{"compound": "bare NiSi(010), in the setting Pnma, whose b is the shortest axis", "system": "surface Ni atom (bonded to 4 Si, and to S of the adsorbate; 0.2 Å above the adsorbate-free surface's top heavy atom) beside intact adsorbed SO2, coverage 0.89 per nm²", "method": "PBEsol ΔSCF on r²SCAN+rVV10 geometries", "remark": "its lab check passed, but had no case like this; the thin slab distorts; the surface is metastable, as it has a lower form; its calibration, in a metal, may not carry over", "core-level Ni 2p3/2 binding energy (from the Fermi level, calibrated to one measured line) [eV]": 853.13}